MACE-MPA-0 (machine-learned potential) gives Hf2TaMn3 [R-3m, no. 166] a lowest optical phonon at the zone centre (negative if imaginary) of 92.32 cm⁻¹.
PBEsol predicts that MnFePtNi [Pmmm, no. 47] has an energy of formation of -0.16 eV/atom.
r²SCAN+rVV10 gives HfTaTeSSe2 [Pm, no. 6] (biaxial ε_∥ = +1.2%, (001) plane) a volume of 24.4 Å³/atom.
PET-MAD-S 1.6+D3(BJ) (machine-learned potential) predicts that Al2H2FBr3 [P3m1] has an energy of formation of -0.83 eV/atom.